Computed values

Formula & System & Functional & Remark & log10 of the first-order rate constant for reaction of the adsorbed species, in s⁻¹, at 400 °C \\
\hline
non-crystalline SiO$_{2}$ with 4.1 surface OH groups per square nanometer & reaction [C6H4N3]* + MoO2Cl2 → Cl* + [C6H4N3]MoO2Cl at a full inhibitor layer of benzotriazole (bound by benzotriazole + OH* → C6H4N3* + H2O; 2.1 per nm²), 10 Pa gas pressure, 1.45 nm² cell & transition-state theory on optB88-vdW//r2SCAN+rVV10 & not checked against measurements; an unconfirmed saddle; one patch of a glass that a learned potential made; the slab has a lower form; with estimated vibrations & 2.8 \\
non-crystalline Al$_{2}$O$_{3}$ with 7.2 surface OH groups per square nanometer & reaction O-H* + MoO2Cl2 → O-MoO2Cl* + HCl at a full inhibitor layer of ethanol (bound by EtOH + OH* → C2H5O* + H2O; 5.4 per nm²), 10 Pa gas pressure, 1.11 nm² cell & transition-state theory on rev-vdW-DF2//r2SCAN+rVV10 & not checked against measurements; one patch of a glass that a learned potential made; the slab has a lower form; with estimated vibrations & 8.7 \\